Simulation summary

monoclinic La$_4$Sn$_5$Si$_2$ (space group P2/m, No. 10), (100) surface by r2SCAN → work function φ 4.15 eV
orthorhombic NbSe$_5$ (space group Cmcm, No. 63), (010) surface by r²SCAN+D4 → work function φ 4.41 eV
hexagonal ScNi$_3$Ge$_2$ (space group P6$_3$/mmc, No. 194), (10$\bar{1}$4) surface, NSP calculation by r2SCAN → work function φ 4.37 eV
monoclinic BaMg$_{11}$Al (space group C2/m, No. 12), (041) surface by r2SCAN → work function φ 3.60 eV
hexagonal Hf$_3$V$_2$Ge$_3$ (space group P6$_3$/mcm, No. 193), (0001) surface by r2SCAN → work function φ 3.77 eV
cubic Zr$_6$AuIn (space group Pm$\bar{3}$, No. 200), (201) surface by r2SCAN → work function φ 3.74 eV
(311) ZnIr5Sc2B2 surface (space group P4/mbm) by r2SCAN → work function φ 4.58 eV
Gd2SeBr2 (space group R-3m), (0001) surface by r²SCAN+D4 → work function φ 3.79 eV
orthorhombic Fe$_2$Co$_5$Be (space group Pbam, No. 55), (021) surface by r2SCAN → work function φ 4.58 eV
Sc4SbTe3 (space group P63/mmc), (10-10) surface by r2SCAN → work function φ 3.78 eV
orthorhombic MoNi$_3$ (space group Pmmn, No. 59), (001) surface, NSP calculation by r²SCAN+rVV10 → work function φ 4.97 eV
La2Ni2Ag (space group Cmmm), (010) surface, no spin by r2SCAN → work function φ 3.49 eV